Calculated properties

Calculations on Cd<sub>2</sub>Mg<sub>2</sub>S<sub>3</sub>Te in Pmn2<sub>1</sub> with r²SCAN+rVV10 yield an atomic volume of 26 A^3/atom. Calculations on H<sub>i</sub> in AgP<sub>3</sub>Si<sub>2</sub> in Cmc2<sub>1</sub> with the study of a defect (r²SCAN+rVV10, against HSE06's band edges) yield an E<sub>f</sub>(defect) at E<sub>F</sub> = (E<sub>V</sub> + E<sub>C</sub>)/2 for the most favorable chemical potentials of 1.20 eV.